Simulation summary

According to r2SCAN, Au substituting for Sn in Pb2SnSe3 (P-3m1) (1 in 4) (remark: doubtful: it includes the strain energy of another functional's geometry) has a substitution energy of 1.61 eV.

At the LAK level, Ta substituting for Ti in TiNb3Mo2C3 (P3m1) (1 in 4) (remark: doubtful: it includes the strain energy of another functional's geometry) shows a substitution energy of -0.13 eV.

At the PET-OMAD-S (machine-learned potential) level, S substituting for P in K4PCl (R-3m) (1 in 4) shows a substitution energy of -2.39 eV.

According to PET-MAD-S 1.6 (machine-learned potential), an Ag-on-Au substitution (AgAu) (5-fold site) in Al₂Au₂Th (#67) (1 in every 12 substituted) has a substitution energy of 1.20 eV.

At the PBEsol level, a C-on-N substitution (CN) in Ga₂NP (#160) (1 in every 7 substituted) shows a substitution energy of 1.51 eV.

At the PBE+D3(BJ) level, a P-on-S substitution (PS) (site 5 of 6) in HfNbS₆Sn (#156) (1 in every 24 substituted) (remark: doubtful) shows a substitution energy of 1.48 eV.

At the rSCAN level, a Bi-on-Si substitution (BiSi) in Ge₇Si (#156) (1 in every 4 substituted) (remark: doubtful: it includes the strain energy of another functional's geometry) shows a substitution energy of 1.19 eV.

According to PET-OMat-S (machine-learned potential), an As-on-Se substitution (AsSe) in PbSSeSn (#156) (1 in every 9 substituted) (remark: doubtful: it includes the strain energy of another functional's geometry) has a substitution energy of 1.20 eV.

According to rev-vdW-DF2, a Sb-on-S substitution (SbS) (next to 3 Ta) in MoS₄Ta (#187) (1 in every 16 substituted) has a substitution energy of 2.42 eV.

According to r2SCAN+SOC, a Hf-on-Ti substitution (HfTi) (site 2 of 2) in C₄Ti₃W (#166) (1 in every 12 substituted) has a substitution energy of 0.20 eV.

At the r2SCAN level, Nb substituting for V in Ti2TaVSi4 (Pmm2) (1 in 4) shows a substitution energy of -0.20 eV.

According to MACE-MPA-0 (machine-learned potential), As substituting for Ge (site 1 of 12) in Ge3C (Cm) (1 in 36) has a substitution energy of 0.72 eV.